| compound | system | method | remark | result |
|---|---|---|---|---|
| anatase-phase TiO2 in which 2 Ga and 2 Sb replace Ti atoms in a cell of 8 formula units | lowest arrangement found, stress-free, space group P2, the ideal anatase cell's axes a ≤ b, single domain at 0 K and fixed strain | r2SCAN+rVV10 with PBEsol's Born charges and ε∞ | this method missed its lab check | static relative permittivity εr (lowest principal value) 13.8; median eigenvalue of the static permittivity tensor εs 18.6; highest principal value of the static permittivity tensor 26.6 |
| aqueous cleavage of the Ge-Ge bond of Ge(GeH3)(OH)2-GeH3 (a cluster model of germanium) by water (helped by ethylenediamine) | 3 further explicit waters, etchant at 1 mol/L, associative path | PBE0-D3(BJ)/SMD//B3LYP-D4 | this method missed its lab check; in ωB97M-V/SMD it lies below a neighboring minimum, so is no barrier from that side | free energy of TS1 (Ge–O formation with H transfer) relative to the isolated reactants at 25 °C 48.6 kJ/mol |
| O vacancy with added N near the interface of orthorhombic Hf0.5Zr0.5O2(100) on amorphous SiO2 | 0.7 Å into the orthorhombic Hf0.5Zr0.5O2 from interface 1 | HISS | one site in one model; not checked against measurements | N binding energy at fixed charge state q = 0 (free-atom reference, positive = bound) 5.97 eV; binding energy (positive if bound) relative to a free N atom (Fermi level at the CBM of orthorhombic Hf0.5Zr0.5O2) 8.80 eV |
| N on O's site in amorphous InGaZnO4 (cooled at 3 K/ps) | charge 0, with N bonded to Ga at 1.92 Å, Zn at 2.01 Å, In at 2.14 Å | DFT-r2SCAN | a learned potential made the glass | AIM charge q(N) of that atom -1.16 e |